Calculated properties

CCTO (CCTO)
functional: r2SCAN meta-GGA
density: 5.06 g/cm³
energy above competing phases: 4 meV/atom
cohesive energy: 5.91 eV/atom

YSc3Al8 (P-4m2)
functional: DFT (PBE)
volume: 19 Å³/atom

Sr2Ag(PO4)2 (C2/m, #12)
functional: r2SCAN meta-GGA
largest atomic moment: 0.44 μB
magnetisation: 0.00 T
lead of parallel spins over the best other order: -45 meV per magnetic atom

FeCoAl5 (Cm, #8)
functional: r2SCAN meta-GGA
energy of formation: -0.3 eV/atom